First-principles data

PET-OMAD-S (machine-learned potential) gives Mg4RuRhIrAu in P2/m a S-wave velocity of the polycrystalline material of 2.507 km s⁻¹ and a Debye characteristic temperature from elastic data of 337.3 K.